DFT results

HSE gives the Sb-for-Si substitution at an undercoordinated Si site (three Si–N back bonds, one dangling bond) near the interface in SiO2-capped Si3N4 (2.0 Å into the a-Si3N4 from interface 1) (remark: one site in one model; one charge is only metastable; the glass itself may hold the carrier; this method missed its lab check) a defect level (0/-1) above E_V of a-Si3N4 of 4.48 eV.